Simulation summary

| compound | space group | system | theory | calculated smallest direct gap [eV] |
|---|---|---|---|---|
| Pb4CdS3Se2 | R3m, rhombohedral | (11-20) surface plane, 4.2 Å film | r²SCAN | 2.195 |